MoP [#187], unsupported (0001) film with a thickness of 1.11 nm, made, 7 atomic layers, Mo-terminated on both sides, ordered O adlayer of 5.5 atoms/nm² on the top surface, T = 300 K, transport along [1-100]
functional: PBEsol on rescaled r2SCAN geometries
remark: not checked against measurements
ballistic conductance per unit width G/W: 8.30 G₀/nm
ballistic conductance per unit cross-sectional area: 0.581 ×10¹⁵ S/m²
specific ballistic conductance (G/A) divided by its bulk value: 0.938
conductivity ratio σ/σ_bulk assuming equal, constant relaxation times: 0.422
fraction of the adsorbate-free film's ballistic conductance along the same lattice direction: 0.835

Au [#225], unsupported (100) film with a thickness of 1.24 nm, made, [001] transport, 6 ML slab, 300 K
functional: r2SCAN
remark: not checked against measurements
ballistic conductance per unit width G/W: 12.9 G₀/nm
ballistic conductance per unit cross-sectional area: 0.806 ×10¹⁵ S/m²
specific ballistic conductance (G/A) divided by its bulk value: 0.929
conductivity ratio σ/σ_bulk assuming equal, constant relaxation times: 0.885

RuSi [#221], unsupported (110) film with a thickness of 0.41 nm, made, [001] transport, 2 ML slab, 300 K
functional: PBEsol on rescaled r2SCAN geometries
remark: not checked against measurements
width-normalized ballistic conductance at ΔEF = -0.2 eV: 5.58 G₀/nm
width-normalized ballistic conductance at ΔEF = -0.1 eV: 5.33 G₀/nm
width-normalized ballistic conductance at ΔEF = +0.1 eV: 5.24 G₀/nm
width-normalized ballistic conductance at ΔEF = +0.2 eV: 4.96 G₀/nm

Pt [#225], unsupported (110) film with a thickness of 1.8 nm, made, [001] transport, 13 ML slab, 300 K
functional: RPBE on rescaled PBEsol geometries
remark: not checked against measurements
width-normalized ballistic conductance at ΔEF = -0.2 eV: 37.8 G₀/nm
width-normalized ballistic conductance at ΔEF = -0.1 eV: 40.6 G₀/nm
width-normalized ballistic conductance at ΔEF = +0.1 eV: 31.6 G₀/nm
width-normalized ballistic conductance at ΔEF = +0.2 eV: 25.7 G₀/nm

AlIr [#221], unsupported (100) film with a thickness of 0.75 nm, made, 5-atomic-layer slab, Al termination on both surfaces, 300 K, current ∥ [011]
functional: PBEsol + non-self-consistent spin-orbit coupling on rescaled r2SCAN geometries
remark: not checked against measurements; run without spin, though it may be magnetic
width-normalized ballistic conductance at ΔEF = -0.2 eV: 3.85 G₀/nm
width-normalized ballistic conductance at ΔEF = -0.1 eV: 4.62 G₀/nm
width-normalized ballistic conductance at ΔEF = +0.1 eV: 6.95 G₀/nm
width-normalized ballistic conductance at ΔEF = +0.2 eV: 7.26 G₀/nm

AlRu [#221], unsupported (110) film with a thickness of 1.05 nm, made, 5 layers of atoms, upper face decorated with ordered chlorine adatoms (7.9 nm⁻²), J ∥ [1-10], T = 300 K
functional: RPBE on rescaled r2SCAN geometries
remark: not checked against measurements; functionals differ widely on its moments; the adsorbed atoms are so close that they probably repel and overlap
width-normalized ballistic conductance at ΔEF = -0.2 eV: 11.6 G₀/nm
width-normalized ballistic conductance at ΔEF = -0.1 eV: 11.6 G₀/nm
width-normalized ballistic conductance at ΔEF = +0.1 eV: 8.10 G₀/nm
width-normalized ballistic conductance at ΔEF = +0.2 eV: 6.23 G₀/nm

Co [P63/mmc], free-standing 0.64 nm thick (10-10) film, 6 atomic layers, both faces Co-terminated and cut 0.71 Å above the next layer, 300 K, current along [0001]
functional: PBEsol
remark: not checked against measurements
width-normalized ballistic conductance at ΔEF = -0.2 eV: 8.38 G₀/nm
width-normalized ballistic conductance at ΔEF = -0.1 eV: 8.04 G₀/nm
width-normalized ballistic conductance at ΔEF = +0.1 eV: 7.55 G₀/nm
width-normalized ballistic conductance at ΔEF = +0.2 eV: 9.48 G₀/nm

Cu [#225], unsupported (100) film with a thickness of 0.54 nm, made, [011] transport, 3 ML slab, 300 K
functional: r2SCAN
remark: not checked against measurements
width-normalized ballistic conductance at ΔEF = -0.2 eV: 8.84 G₀/nm
width-normalized ballistic conductance at ΔEF = -0.1 eV: 8.91 G₀/nm
width-normalized ballistic conductance at ΔEF = +0.1 eV: 9.02 G₀/nm
width-normalized ballistic conductance at ΔEF = +0.2 eV: 9.06 G₀/nm

AlCo [#221], unsupported (110) film with a thickness of 1.2 nm, made, 6 layers of atoms, upper face decorated with ordered nitrogen adatoms (8.9 nm⁻²), J ∥ [001], T = 300 K
functional: r2SCAN on rescaled PBEsol geometries
remark: not checked against measurements
ballistic conductance per unit width G/W: 6.91 G₀/nm
ballistic conductance per unit cross-sectional area: 0.447 ×10¹⁵ S/m²
specific ballistic conductance (G/A) divided by its bulk value: 1.07
conductivity ratio σ/σ_bulk assuming equal, constant relaxation times: 0.679
fraction of the adsorbate-free film's ballistic conductance along the same lattice direction: 0.653

NiSi [#62], unsupported (010) film with a thickness of 0.67 nm, made, 4 layers of atoms, upper face decorated with ordered hydrogen adatoms (3.5 nm⁻²), J ∥ [100], T = 300 K
functional: r2SCAN
remark: not checked against measurements
ballistic conductance per unit width G/W: 4.21 G₀/nm
ballistic conductance per unit cross-sectional area: 0.489 ×10¹⁵ S/m²
specific ballistic conductance (G/A) divided by its bulk value: 0.756
conductivity ratio σ/σ_bulk assuming equal, constant relaxation times: 0.467
fraction of the adsorbate-free film's ballistic conductance along the same lattice direction: 0.717

MoSi2 [#139], unsupported (110) film with a thickness of 1.81 nm, made, [1-1-1] transport, 8 ML slab, 300 K
functional: r2SCAN
remark: not checked against measurements
width-normalized ballistic conductance at ΔEF = -0.2 eV: 4.87 G₀/nm
width-normalized ballistic conductance at ΔEF = -0.1 eV: 4.40 G₀/nm
width-normalized ballistic conductance at ΔEF = +0.1 eV: 6.96 G₀/nm
width-normalized ballistic conductance at ΔEF = +0.2 eV: 6.80 G₀/nm

TiSi [Pnma], free-standing 1.25 nm thick (001) film, 20 atomic layers, both faces Si/Ti-terminated and cut 1.13 Å above the next Si/Ti layer, 300 K, current along [100]
functional: r2SCAN
remark: not checked against measurements
width-normalized ballistic conductance at ΔEF = -0.2 eV: 3.66 G₀/nm
width-normalized ballistic conductance at ΔEF = -0.1 eV: 3.03 G₀/nm
width-normalized ballistic conductance at ΔEF = +0.1 eV: 4.08 G₀/nm
width-normalized ballistic conductance at ΔEF = +0.2 eV: 3.76 G₀/nm

Mo [Im-3m], free-standing 1.34 nm thick (110) film, 6 atomic layers, 300 K, current along [1-1-1]
functional: r2SCAN
remark: not checked against measurements
width-normalized ballistic conductance at ΔEF = -0.2 eV: 22.0 G₀/nm
width-normalized ballistic conductance at ΔEF = -0.1 eV: 22.1 G₀/nm
width-normalized ballistic conductance at ΔEF = +0.1 eV: 24.3 G₀/nm
width-normalized ballistic conductance at ΔEF = +0.2 eV: 26.1 G₀/nm

NbAs [I41md], free-standing 0.59 nm thick (001) film, 4 atomic layers, unlike faces with the top one Nb-terminated, with 8.3 Cl atoms/nm² adsorbed in an ordered layer on the top face, 300 K, current along the less conductive in-plane <100> axis
functional: PBEsol + non-self-consistent spin-orbit coupling on rescaled r2SCAN geometries
remark: not checked against measurements
ballistic conductance per unit width G/W: 2.16 G₀/nm
ballistic conductance per unit cross-sectional area: 0.287 ×10¹⁵ S/m²
specific ballistic conductance (G/A) divided by its bulk value: 6.18
conductivity ratio σ/σ_bulk assuming equal, constant relaxation times: 2.91

PtSi [#62], unsupported (010) film with a thickness of 0.18 nm, made, 1 monolayer, 300 K, transport along [100]
functional: r2SCAN
remark: not checked against measurements; as cut, the layer is separate chains rather than a bonded sheet; partly reconstructed from the ideal cut; very sensitive to the Fermi level
ballistic conductance per unit width G/W: 0.370 G₀/nm
ballistic conductance per unit cross-sectional area: 0.159 ×10¹⁵ S/m²
specific ballistic conductance (G/A) divided by its bulk value: 0.347
conductivity ratio σ/σ_bulk assuming equal, constant relaxation times: 0.107

Ir [#225], unsupported (100) film with a thickness of 0.77 nm, made, 4 layers of atoms, upper face decorated with ordered nitrogen adatoms (6.7 nm⁻²), J ∥ [011], T = 300 K
functional: RPBE on rescaled r2SCAN geometries
remark: not checked against measurements
ballistic conductance per unit width G/W: 11.4 G₀/nm
ballistic conductance per unit cross-sectional area: 1.13 ×10¹⁵ S/m²
specific ballistic conductance (G/A) divided by its bulk value: 0.569
conductivity ratio σ/σ_bulk assuming equal, constant relaxation times: 0.396
fraction of the adsorbate-free film's ballistic conductance along the same lattice direction: 0.519